Computed values

| formula | space group | system | theory | remark | result |
|---|---|---|---|---|---|
| CInZr₂ | R-3m | - | r2SCAN | - | heat of formation -0.8 eV atom⁻¹ |
| AlGa₂P₂Sb | Imm2 | - | PBEsol+D3(BJ) | doubtful: it includes the strain energy of another functional's geometry | heat of formation -0.2 eV atom⁻¹ |
| AgInSe2 | R-3m | +1.5% uniaxial strain along [1-100] | r2SCAN | - | ⟨ε_⊥⟩ -0.171 % |
| Au₃Ba | R-3m | - | PBEsol | - | lowest Γ-point phonon frequency excluding acoustic modes (imaginary reported as negative) 41.17 1/cm; phonon-limited basal-plane resistivity at 300 K 15.10 μΩ·cm; phonon contribution to the c-axis resistivity at 300 K 143.2 μΩ·cm; electron-phonon coupling strength λ 0.366; average distance an electron travels between collisions at 300 K 9.694 nm |